DFT (PBE) gives FeNbO2S2 [No. 6] (at 8 gigapascals) a mean density of states in a window of roughly ±0.2 eV centred on EF of 0.333 states/eV per atom, a spin polarization ratio near the Fermi energy of -98.00 % and a maximum atom-resolved spin moment of 0.922 Bohr magnetons.

PET-OMAD-S (machine-learned potential) gives lithium osmate (LiOsO3) [No. 167] ((0001) in-plane biaxial strain of -1.5%) a strain energy of 3.903 meV atom⁻¹ and a ⟨σ∥⟩ (tension positive) of -4.378 GPa.

PET-OMat-S (machine-learned potential) gives Li2AuBi [F-43m] a ΔEf of -0.43 eV atom⁻¹.

SCAN predicts that InB7P8 [No. 25] has a mean density of states in a window of roughly ±0.4 eV centred on EF of 0.089 states/eV per atom.

DFT (PBEsol) gives La2CuHfS6 [No. 225] a ΔEf of -1.36 eV atom⁻¹.

PBEsol+SOC predicts that CsKMgS2 [No. 115] has an effective mass of electrons of 0.41 m0.

DFT (PBEsol) gives VZr2NbSi4 [No. 25] a mean density of states in a window of roughly ±0.2 eV centred on EF of 0.650 states/eV per atom.

DFT (PBE) predicts that ScGa2AlO6 [No. 146] has a frequency of the lowest Γ-point optical mode (negative values denote imaginary frequencies) of 172.1 cm-1.

DFT (PBEsol) gives LaBi2 [No. 64] ((010) plane strained biaxially by +2%, remaining dimensions unchanged) a strain energy of 8.953 meV atom⁻¹ and a ⟨σ∥⟩ (tension positive) of 2.223 GPa.

DFT (PBE) gives Ba3ZrTi2O9 [No. 25] a length of lattice vector a of 4.102 Å, a b of 12.16 Å, a unit cell dimension c of 4.222 Å, a density of 5.859 g/cm^3, a mean nearest-neighbour distance of 2.130 Å and a shortest Ti–X distance (X in the first shell) of 1.811 Å.

DFT (PBE) gives a sheet of V2Cl3Br3 (on the lattice of Ti2Cl3Br3) a mean nearest-neighbour distance of 2.435 Å, a vertical distance between the top and bottom atoms of 2.837 Å and an average V-site bond length (6 nearest neighbors) of 2.455 Å.

SCAN predicts that Sn2ZrTiO6 [No. 160] (remark: doubtful) has an effective mass of electrons of 1.49 m0.

DFT (PBEsol) gives Ti5Pt5Ge3Si2 [No. 160] an atomic volume of 17.0 Å³/atom.

mBJ predicts that GeSi2O6 [No. 21] has a computed direct band gap of 7.343 eV.

WC gives In6GaP5As2 [I4mm] (+1.6% biaxial strain in the (001) plane) (remark: doubtful: the average over energy may be far from the value at the Fermi level itself, and can even change the other way) a mean density of states in a window of roughly ±0.4 eV centred on EF of 0.464 states/eV per atom.

DFT (PBEsol) predicts that Mg4TeO7 [No. 216] ((001) plane strained biaxially by -3.6%, remaining dimensions unchanged) has a mean nearest-neighbour distance of 1.873 Å, a shortest Te–X distance (X in the first shell) of 1.935 Å and a maximum first-shell Te–neighbour separation r_max of 1.937 Å.

DFT (PBE) predicts that Fe2Co3Ag3 [No. 99] ([100] axis strained uniaxially by +2.4%) (remark: doubtful) has a spin polarization ratio near the Fermi energy of -52.78 %.

HSEsol gives KLaZr2O6 [No. 225] a computed band gap Eg of 4.19 eV.

DFT (PBEsol) predicts that Ti2Si3C5 [R3m] (-2.4% biaxial strain in the (0001) plane) has a computed band gap Eg of 0.77 eV.

DFT (r2SCAN) gives ZrTa5C6 [P-3m1] (+2% uniaxial strain along [11-20], other dimensions held) a mean density of states in a window of roughly ±0.4 eV centred on EF of 0.290 states/eV per atom, a strain energy of 8.247 meV atom⁻¹ and a uniaxial stress σ (positive in tension) of 11.25 GPa.

DFT (r2SCAN) gives PbSrSn2O6 [No. 123] a ΔEf of -2.03 eV atom⁻¹.

SevenNet-0+D3(BJ) (machine-learned potential) gives ScGaAlInO6 [No. 146] ([0001] axis strained uniaxially by -0.75%) an atomic volume of 10.7 Å³/atom.

DFT (PBEsol) predicts that LuScAl2O6 [No. 121] has a density of 6.434 g/cm^3, a mean nearest-neighbour distance of 1.927 Å, a length of lattice vector a of 5.128 Å and a unit cell dimension c of 7.261 Å.

DFT (PBE) gives TiSi2-type titanium digermanide a mean density of states in a window of roughly ±0.2 eV centred on EF of 0.356 states/eV per atom.

DFT (PBE) predicts that Co8Ge5Si3 [No. 146] ([0001], [1-100] shear strain component = +2.25%) has a mean density of states in a window of roughly ±0.4 eV centred on EF of 0.469 states/eV per atom, a strain energy of 1.589 meV atom⁻¹ and a shearing stress of 1.895 GPa.

PET-MAD-S 1.6 (machine-learned potential) predicts that TiWTe8 [P422] has a ΔEf of -0.23 eV atom⁻¹.

hybrid DFT (HSE06) gives Al4PAs2Sb [No. 156] a computed direct band gap of 1.127 eV.

DFT (PBE) predicts that GeSi7C8 [No. 156] ([0001] axis strained uniaxially by +0.75%) has a length of lattice vector a of 3.112 Å, a unit cell dimension c of 20.55 Å, a density of 3.521 g/cm^3, a mean nearest-neighbour distance of 1.905 Å, a shortest C–X distance (X in the first shell) of 1.892 Å and a maximum first-shell C–neighbour separation r_max of 2.020 Å.

PBEsol+U gives chromia (Cr2O3) [No. 167] a magnetization M of 0.00 μ_B/atom.

MACE-MPA-0 (machine-learned potential) predicts that CsNC [Amm2] (on the lattice of CsNO) (remark: doubtful: it relaxed to a cell whose proportions differ from the given one's by over 8%) has a frequency of the lowest Γ-point optical mode (negative values denote imaginary frequencies) of 64.01 cm-1.

DFT (PBEsol) gives Hg2SSe [No. 156] a length of lattice vector a of 4.252 Å, a unit cell dimension c of 6.963 Å, a density of 7.803 g/cm^3, a mean nearest-neighbour distance of 2.579 Å, a shortest Se–X distance (X in the first shell) of 2.639 Å and a maximum first-shell Se–neighbour separation r_max of 2.670 Å.

PET-OMat-S (machine-learned potential) gives PbSi7 [No. 6] a VRH shear modulus G of 45.27 GPa, an isotropic Young's modulus in the Voigt–Reuss–Hill (VRH) scheme of 112.5 GPa, a Hill-averaged Poisson ratio of 0.242, a polycrystalline P-wave velocity of 5.977 km s⁻¹, a polycrystalline shear wave velocity of 3.487 km s⁻¹ and a Debye temperature from elastic constants of 407.8 K.